{"formula": "FeRuPt4Ni4", "sg": "P4mm", "xc": "HSE12s", "computed bandgap [eV]": 0.00}
{"formula": "In3AsSb2", "sg": "P-3m1", "case": "P-3m1 order with 33% unlike pairs", "xc": "hybrid DFT (HSE06)", "computed bandgap [eV]": 0.00}